PBEsol predicts that GaBP2 in P3m1 (+2% biaxial strain in the (0001) plane) has an elastic constant C33 of 292.1 GPa, an elastic constant C44 of 64.74 GPa, an energy relative to the unstrained cell of 9.153 meV/atom, a mean in-plane stress, positive in tension of 4.850 GPa, a Poisson's ratio (Hill average) of 0.190 and a longitudinal speed of sound in a polycrystal of 7.377 km/s. LDA predicts that HgMgSe<sub>2</sub> in P-4m2 has an elastic constant C33 of 55.86 GPa, an elastic constant C44 of 17.44 GPa, a Poisson's ratio (Hill average) of 0.394, a longitudinal speed of sound in a polycrystal of 3.467 km/s, a transverse speed of sound in a polycrystal of 1.453 km/s and an elastic Debye temperature of 163.3 K. PBEsol gives C<sub>4</sub>HfTa<sub>3</sub> in P4/mmm an elastic constant C33 of 687.4 GPa, an elastic constant C44 of 182.8 GPa, a Poisson's ratio (Hill average) of 0.221, a longitudinal speed of sound in a polycrystal of 6.559 km/s, a transverse speed of sound in a polycrystal of 3.927 km/s and an elastic Debye temperature of 578.0 K. PBEsol predicts that hexagonal diamond Si in P63/mmc (+3% biaxial strain in the (0001) plane) has an elastic constant C33 of 192.8 GPa, an elastic constant C44 of 47.00 GPa, an energy relative to the unstrained cell of 24.06 meV/atom, a mean in-plane stress, positive in tension of 6.123 GPa, a Poisson's ratio (Hill average) of 0.191 and a longitudinal speed of sound in a polycrystal of 8.305 km/s. Experimentally, unstrained Si (Fd-3m) has a longitudinal speed of sound of 9101 m/s, or 9.101 km/s. Experimentally, unstrained Si (phase not stated) has a Poisson's ratio of 0.22 (single crystal, listed for {111} silicon). PBEsol gives ORb in P6<sub>3</sub>/mmc an elastic constant C33 of 26.06 GPa, an elastic constant C44 of 15.83 GPa, a Poisson's ratio (Hill average) of 0.312, a longitudinal speed of sound in a polycrystal of 3.273 km/s, a transverse speed of sound in a polycrystal of 1.710 km/s and an elastic Debye temperature of 208.0 K. r2SCAN gives TiMoC in I41md an elastic constant C33 of 277.1 GPa, an elastic constant C44 of 97.63 GPa, a Drude plasma energy (mean over directions) of 2.936 eV, a Drude plasma energy (in the basal plane) of 3.141 eV, a Drude plasma energy (along c) of 2.473 eV and a resistivity times mean free path, ρλ (mean over directions) of 14.52 10⁻¹⁶ Ω m². PBEsol gives BeO<sub>4</sub>S in I-4 (biaxially strained by +1.2% in the (001) plane) an elastic constant C33 of 86.41 GPa, an elastic constant C44 of 32.04 GPa, an energy relative to the unstrained cell of 0.262 meV/atom, a mean in-plane stress, positive in tension of 0.535 GPa, a Poisson's ratio (Hill average) of 0.110 and a longitudinal speed of sound in a polycrystal of 5.526 km/s. PBE gives AlB2-type TiB2 in P6/mmm an elastic constant C33 of 453.0 GPa, an elastic constant C44 of 258.7 GPa, a Poisson's ratio (Hill average) of 0.119, a longitudinal speed of sound in a polycrystal of 11.52 km/s, a transverse speed of sound in a polycrystal of 7.574 km/s and an elastic Debye temperature of 1208 K. In experiments on it, the C33 is 440 GPa (hexagonal, single crystal, 298 K), the C44 is 250 GPa (hexagonal, single crystal, 298 K), the Poisson's ratio is 0.11 (ceramic, hot pressed), the longitudinal speed of sound is 11285 m/s (ceramic), the transverse speed of sound is 7.31 km/s (typical polycrystalline ceramic, density 4.48 g/cm3) and the Debye temperature is 1010 K.